Computed values

| Crystal | Space group | Case | Method | Energy difference ΔE with respect to the unstrained lattice [meV atom⁻¹] | σ_uniaxial (tensile > 0) [GPa] |
|---|---|---|---|---|---|
| PdCo2Pt5Ni2 | P2/m | -1% uniaxial strain along [100] | EAM (force field) | 0.721 | -1.740 |